Crystal & System & Functional & Remark & Core-level Si 2p3/2 binding energy (from the vacuum level of the adsorbate-free surface, calibrated to one measured line) [eV] \\
\hline
AlN(0001) with NH$_2$ (θ = 3/4) and NH$_3$ (θ = 1/4) coadsorbed on separate top-layer Al atoms & Si atom (in Cl5Si2; bonded to 3 Cl and Si) of reacted Si2Cl6 (split into Cl5H2NSi2 (with NH2 from the slab, with no bond to the surface) and Cl (on Al)), surface coverage 1.00 nm⁻² & PBEsol ΔSCF on r2SCAN+rVV10 geometries & its lab check passed, but had no case like this; the slab has an unscreened polarization field; the slab's own field lowers the top's lines by roughly 0.55 eV against the substrate's; other products may be lower & 107.15 \\